Hf₆Ta₄Ga₅Ge (space group Amm2, orthorhombic), distant dopant pair; r2SCAN+D3(BJ)-ATM+SOC (remark: doubtful: it includes the strain energy of another functional's geometry); pair interaction energy E_int (negative values indicate attraction) 0.022 eV
In₆Ga₁₂As₃BiSb₁₄ (space group P31m, trigonal); r2SCAN; a-axis length 7.571 Å; length of lattice vector c 21.77 Å
Zn₂SnO₄ (space group Cmmm, orthorhombic), P incorporated on the O sublattice (3-fold site), site fraction 1/16; HSE06; calculated width of the largest electronic gap close to E_F 0.801 eV; calculated gap between the highest occupied and lowest unoccupied levels 0.000 eV
MgPb₂SSe₂(100) surface (space group Imm2, orthorhombic), film thickness 6.1 Å; LDA; work function Φ 4.45 eV
Sc4NbCo5 (space group P4/mmm); r2SCAN; ΔH_f -0.30 eV per atom
MoP2 (space group Cmc21); HSE12; average DOS within approximately ±0.4 eV of the Fermi level 0.104 states/eV per atom
SrRhF6 (space group R-3m), (11-20) surface, 7.2 Å film; HISS (remark: doubtful: this k-mesh is coarse for a metal); conduction band minimum below the vacuum level 6.71 eV
ZrSe₂ (space group P6̄m2, hexagonal), freestanding sheet, thickness of 3 layers; rev-vdW-DF2; average DOS within approximately ±0.2 eV of the Fermi level 0.330 states/eV per atom
CsCaBr3 (space group Cmcm), Rb substituting for Cs, 1 in 6; r2SCAN; a-axis length 4.337 Å; b 14.83 Å; length of lattice vector c 11.15 Å; average distance from the dopant site to its 8 nearest neighbors 3.618 Å; change in average atomic volume -0.938 %
MnRuCoSi(110) surface (space group F4̄3m, cubic), film thickness 8.1 Å; r2SCAN; average DOS within approximately ±0.2 eV of the Fermi level 0.652 states/eV per atom; degree of spin polarisation around E_F 39.44 %; largest on-site spin moment 3.722 μ_B
In2Al2As3Sb (space group Pmm2), Te substituting for As (site 3 of 3), 1 in 12; r2SCAN; a-axis length 4.234 Å; b 4.313 Å; length of lattice vector c 12.12 Å; average distance from the dopant site to its 4 nearest neighbors 2.824 Å; change in average atomic volume 2.256 %
ordered Sc₀.₆₂₅Al₀.₃₇₅N (space group P2/m, monoclinic), P incorporated on the N sublattice (site 2 of 4), site fraction 1/16; r2SCAN; a-axis length 6.244 Å; b 3.137 Å; length of lattice vector c 8.776 Å; average distance from the dopant site to its 6 nearest neighbors 2.365 Å; change in average atomic volume 4.799 %
Ru3FeGa2 (space group P4/mmm), Ge substituting for Ga, 1 in 8; r2SCAN; average DOS within approximately ±0.4 eV of the Fermi level 0.742 states/eV per atom; degree of spin polarisation around E_F -1.03 %; cell spin magnetic moment 0.335 μ_B; largest on-site spin moment 3.146 μ_B
Au₅Cu₄Ga₂(001) surface (space group C2/m, monoclinic), film thickness 9.6 Å; optB88-vdW; average DOS within approximately ±0.2 eV of the Fermi level 0.329 states/eV per atom
Ca₂Mg₄Zn, slab cut parallel to the (0001) plane, roughly 15 angstroms thick, using the ordered phase's crystallographic axes, outermost magnesium atoms replaced by silver; r2SCAN (remark: doubtful); average DOS within approximately ±0.2 eV of the Fermi level 0.591 states/eV per atom
RuO₂ (space group Pa3̄, cubic); HLE17; average DOS within approximately ±0.4 eV of the Fermi level 0.569 states/eV per atom